| crystal | system | theory | remark | result |
|---|---|---|---|---|
| Si(111) bearing one H per top Si atom, following adsorption of 3.5 HF per nm² | surface area of 1.15 nm² per cell | r2SCAN+rVV10 | a rebuilt layer, which a real surface needn't reach | mean Bader charge before the modification (surface Si bonded to 1 H of the added atoms) 0.34 e; mean Bader charge after the modification (surface Si bonded to 1 H of the added atoms) 1.04 e; mean length of the intact back bonds to Si before the modification (surface Si bonded to 1 H of the added atoms) 2.351 Å; mean length of the intact back bonds to Si after the modification (surface Si bonded to 1 H of the added atoms) 2.344 Å |
| W(110) surface carrying 4.7 adsorbed chlorine atoms per nm², with no termination before adsorption | surface area of 0.85 nm² per cell | r2SCAN+rVV10 | - | mean Bader charge before the modification (surface W bonded to 1 Cl of the added atoms) -0.07 e; mean Bader charge after the modification (surface W bonded to 1 Cl of the added atoms) 0.15 e; mean length of the intact back bonds to W before the modification (surface W bonded to 1 Cl of the added atoms) 2.717 Å; mean length of the intact back bonds to W after the modification (surface W bonded to 1 Cl of the added atoms) 2.723 Å |
| initially bare Pt(111), after adsorbing 3.7 I per nm² | 0.80 nm² cell | r2SCAN+rVV10 | r2SCAN+rVV10's magnetism here may be an artefact | mean Bader charge before the modification (surface Pt bonded to 1 I of the added atoms) -0.05 e; mean Bader charge after the modification (surface Pt bonded to 1 I of the added atoms) -0.03 e; mean length of the intact back bonds to Pt before the modification (surface Pt bonded to 1 I of the added atoms) 2.782 Å; mean length of the intact back bonds to Pt after the modification (surface Pt bonded to 1 I of the added atoms) 2.786 Å |
| initially bare β-Si3N4(10-10), after adsorbing 4.5 Cl per nm² | 1.32 nm² cell | r2SCAN+rVV10 | a rebuilt layer, which a real surface needn't reach | mean Bader charge before the modification (surface Si bonded to 1 Cl of the added atoms) 3.12 e; mean Bader charge after the modification (surface Si bonded to 1 Cl of the added atoms) 3.17 e; mean length of the intact back bonds to N before the modification (surface Si bonded to 1 Cl of the added atoms) 1.666 Å; mean length of the intact back bonds to N after the modification (surface Si bonded to 1 Cl of the added atoms) 1.736 Å |
| Mo(110)-(2×1)-O (0.5 ML, threefold hollow sites) after adsorption of 10.7 F atoms/nm² | surface area of 1.12 nm² per cell | r2SCAN+rVV10 | a rebuilt layer, which a real surface needn't reach | mean Bader charge before the modification (lifted surface Mo bonded to 5 F of the added atoms) 0.62 e; mean Bader charge after the modification (lifted surface Mo bonded to 5 F of the added atoms) 2.68 e; mean length of the intact back bonds to O before the modification (lifted surface Mo bonded to 5 F of the added atoms) 2.049 Å; mean length of the intact back bonds to O after the modification (lifted surface Mo bonded to 5 F of the added atoms) 1.823 Å |
| initially unpassivated GaAs(110) with chlorine adsorbed to an areal density of 17.7 atoms/nm² | surface area of 1.35 nm² per cell | r2SCAN+rVV10 | a rebuilt layer, which a real surface needn't reach | mean Bader charge before the modification (lifted surface Ga bonded to 3 Cl of the added atoms) 0.68 e; mean Bader charge after the modification (lifted surface Ga bonded to 3 Cl of the added atoms) 1.29 e; mean length of the intact back bonds to As before the modification (lifted surface Ga bonded to 3 Cl of the added atoms) 2.417 Å; mean length of the intact back bonds to As after the modification (lifted surface Ga bonded to 3 Cl of the added atoms) 2.459 Å |
| hydroxylated monoclinic-phase HfO2(-111) with 2.3 terminal OH/nm² and 2.3 bridging OH/nm², after adsorbing 4.6 HCl/nm² | surface area of 1.31 nm² per cell | r2SCAN+rVV10 | - | mean Bader charge before the modification (surface O bonded to 1 H of the added atoms) -1.30 e; mean Bader charge after the modification (surface O bonded to 1 H of the added atoms) -1.31 e; mean length of the intact back bonds to Hf before the modification (surface O bonded to 1 H of the added atoms) 2.144 Å; mean length of the intact back bonds to Hf after the modification (surface O bonded to 1 H of the added atoms) 2.232 Å |
| initially unpassivated AlN(10-10) with chlorine adsorbed to an areal density of 13.0 atoms/nm² | surface area of 0.93 nm² per cell | r2SCAN+rVV10 | a rebuilt layer, which a real surface needn't reach | mean Bader charge before the modification (surface Al bonded to 1 Cl of the added atoms) 2.47 e; mean Bader charge after the modification (surface Al bonded to 1 Cl of the added atoms) 2.49 e; mean length of the intact back bonds to N before the modification (surface Al bonded to 1 Cl of the added atoms) 1.857 Å; mean length of the intact back bonds to N after the modification (surface Al bonded to 1 Cl of the added atoms) 1.870 Å |
| Al(110) surface carrying 6.7 adsorbed oxygen atoms per nm², with no termination before adsorption | surface area of 0.90 nm² per cell | r2SCAN+rVV10 | a rebuilt layer, which a real surface needn't reach | mean Bader charge before the modification (surface Al bonded to 1 O of the added atoms) -0.04 e; mean Bader charge after the modification (surface Al bonded to 1 O of the added atoms) 0.65 e; mean length of the intact back bonds to Al before the modification (surface Al bonded to 1 O of the added atoms) 2.797 Å; mean length of the intact back bonds to Al after the modification (surface Al bonded to 1 O of the added atoms) 2.916 Å |
| rearranged model of OH-containing a-Al2O3 with HF adsorbed at an areal density of 5.4 nm⁻² | surface area of 1.11 nm² per cell | r2SCAN+rVV10 | a rebuilt layer, which a real surface needn't reach; one patch of a glass that a learned potential made | mean Bader charge before the modification (surface O bonded to 1 H of the added atoms) -1.67 e; mean Bader charge after the modification (surface O bonded to 1 H of the added atoms) -1.47 e; mean length of the intact back bonds to Al before the modification (surface O bonded to 1 H of the added atoms) 1.833 Å; mean length of the intact back bonds to Al after the modification (surface O bonded to 1 H of the added atoms) 1.942 Å |
| initially unpassivated TiN(100) with bromine adsorbed to an areal density of 8.4 atoms/nm² | surface area of 0.71 nm² per cell | r2SCAN+rVV10 | - | mean Bader charge before the modification (surface Ti bonded to 1 Br of the added atoms) 1.84 e; mean Bader charge after the modification (surface Ti bonded to 1 Br of the added atoms) 1.96 e; mean length of the intact back bonds to N before the modification (surface Ti bonded to 1 Br of the added atoms) 2.092 Å; mean length of the intact back bonds to N after the modification (surface Ti bonded to 1 Br of the added atoms) 2.150 Å |
| fluorinated (110) face of rutile-phase SnO2 carrying 4.7 terminal and 4.7 bridging fluorine atoms per square nanometer, after exchange of 3.1 oxygen atoms per square nanometer for 2 F apiece | surface area of 1.29 nm² per cell | r2SCAN+rVV10 | a rebuilt layer, which a real surface needn't reach; sensitive to the slab's thickness | mean Bader charge before the modification (lifted surface Sn bonded to 4 F of the added atoms) 2.68 e; mean Bader charge after the modification (lifted surface Sn bonded to 4 F of the added atoms) 2.80 e |
| initially bare NiAl(110), after adsorbing 8.7 I per nm² | 0.92 nm² cell | r2SCAN+rVV10 | a rebuilt layer, which a real surface needn't reach | mean Bader charge before the modification (lifted surface Al bonded to 4 I of the added atoms) 1.51 e; mean Bader charge after the modification (lifted surface Al bonded to 4 I of the added atoms) 2.18 e |
| (010) surface of NiSi (indexed in Pnma with b as the shortest axis), initially clean, following adsorption of 28.3 hydrogen atoms per nm² | surface area of 1.13 nm² per cell | r2SCAN+rVV10 | a rebuilt layer, which a real surface needn't reach; the starting surface has a lower form | mean Bader charge before the modification (surface Si bonded to 1 H of the added atoms) 0.29 e; mean Bader charge after the modification (surface Si bonded to 1 H of the added atoms) 1.37 e; mean length of the intact back bonds to Ni, Si before the modification (surface Si bonded to 1 H of the added atoms) 2.365 Å; mean length of the intact back bonds to Ni, Si after the modification (surface Si bonded to 1 H of the added atoms) 2.345 Å |
| Cu(111) surface carrying 9.1 adsorbed hydrogen atoms per nm², with no termination before adsorption | surface area of 0.66 nm² per cell | r2SCAN+rVV10 | - | mean Bader charge before the modification (surface Cu bonded to 2 H of the added atoms) -0.03 e; mean Bader charge after the modification (surface Cu bonded to 2 H of the added atoms) 0.19 e; mean length of the intact back bonds to Cu before the modification (surface Cu bonded to 2 H of the added atoms) 2.513 Å; mean length of the intact back bonds to Cu after the modification (surface Cu bonded to 2 H of the added atoms) 2.533 Å |
| amorphous InGaZnO4 with 6.0 HCl nm⁻² adsorbed on the clean surface | surface area of 1.16 nm² per cell | r2SCAN+rVV10 | a rebuilt layer, which a real surface needn't reach; one patch of a glass that a learned potential made | mean Bader charge before the modification (surface Zn bonded to 2 Cl of the added atoms) 1.28 e; mean Bader charge after the modification (surface Zn bonded to 2 Cl of the added atoms) 1.26 e; mean length of the intact back bonds to O before the modification (surface Zn bonded to 2 Cl of the added atoms) 2.065 Å; mean length of the intact back bonds to O after the modification (surface Zn bonded to 2 Cl of the added atoms) 1.943 Å |